According to hybrid DFT (HSE06), a B antisite on the N site in hexagonal boron nitride (at the measured lattice, charge +1, spin 1/2, about C1 symmetry, nucleus: B with 3 N at 1.44 to 1.47 Å, 4.14 Å from the atom with the most spin) (remark: the state is in doubt; in a test radical the isotropic part was over 25% off the all-electron value) has a ¹¹B isotropic HFCC of 8.12 MHz and a ¹¹B anisotropic hyperfine constant b (A∥ = a + 2b) of 1.49 MHz.
At the r2SCAN on HSE06 geometries level, the B-Si pair (B_{C}–Si_{C}) in 4H-silicon carbide (P63mc) (4H polytype, charge 0, spin 1/2, on the quasi-cubic site of C and the quasi-cubic site of C, about C1 symmetry, nucleus: B with 4 Si at 1.92 to 1.98 Å, part of the defect and with the most spin) (remark: in a test radical the isotropic part was over 25% off the all-electron value) shows a ¹¹B isotropic HFCC of 35.1 MHz and a ¹¹B anisotropic hyperfine constant b (A∥ = a + 2b) of 16.3 MHz.
According to DD-PBE0 on HSE06 geometries, the B-Ca pair (B_{Ga}–Ca_{Ga}) in gallium(III) nitride (charge 0, spin 1/2, about Cs symmetry, nucleus: B with 3 N at 1.45 to 1.54 Å, part of the defect, 2.9 Å from the atom with the most spin) has a ¹¹B isotropic HFCC of 0.05 MHz, a ¹¹B anisotropic hyperfine constant b (A∥ = a + 2b) of 0.59 MHz, a CQ(¹¹B) of 3.32 MHz and a spin density integrated over the atom's Voronoi cell of -0.001 electrons.
At the r2SCAN on HSE06 geometries level, the B-Ga pair (B_{Ga}–Ga_{As}) in gallium(III) arsenide (charge +1, spin 1/2, about Cs symmetry, nucleus: B with 1 Ga at 2.09 Å and 3 As at 2.14 to 2.16 Å, part of the defect, 2.09 Å from the atom with the most spin) (remark: probably depends on the cell's size; in a test radical the isotropic part was over 25% off the all-electron value) shows a ¹¹B isotropic HFCC of -9.66 MHz and a ¹¹B anisotropic hyperfine constant b (A∥ = a + 2b) of -0.33 MHz.